Calculated properties

Formula	Space group	Case	observed	Functional	Remark	Result
YSc2InN4	Imma	Pb substituting for In, 1 in 4	-	HSE06	-	calculated widest gap near the Fermi level 0.819 eV; calculated gap between filled and empty levels 0.000 eV
TiMoN₂ (101̄0) surface	P3̄m1	9.8 Å thick film	-	PBEsol	-	work function 4.30 eV
Cr23C6	Fm-3m	Pb substituting for Cr (4-fold site), 1 in 23	-	r2SCAN	-	lattice constant a 10.59 Å; mean distance from the doped site to its 4 nearest neighbours 2.708 Å; change in volume per atom 3.156 %
Ru	R-3m	(0001) surface, 10.7 Å film	Ru (P63/mmc): work function = 5.52 eV (single crystal, (0001) face, photoemission)	optB86b-vdW	-	work function 5.23 eV
thortveitite-type calcium pyroarsenate (110) surface	-	5.5 Å thick film	-	PBEsol+D3(BJ)	doubtful: the cells may differ in a second way, such as a distortion that only some of them made, so their differences needn't come from the stated change	ionization energy 6.57 eV
W2MoVS8	Imm2	As substituting for S (site 3 of 4), 1 in 16	-	optB88-vdW	-	density of states within about 0.4 eV of the Fermi level 0.464 states/eV per atom
KNa₂YBr₆	R3	-	-	HSE06	-	volume 34.0 Å³/atom
Pt₅NiGeSi₂	C2	neutral platinum on the germanium site, pure-element reservoirs, 36-atom supercell	-	r2SCAN+SOC	doubtful: it includes the strain energy of another functional's geometry	defect formation energy 1.75 eV